Computed values

compound & symmetry & system & method & defect formation energy [eV] \\
\hline
Cd4Zn2S3Te3 & P1 & neutral S vacancy (next to 3 Cd and 1 Zn), 24-atom cell, from the pure elements & r²SCAN & 3.26 \\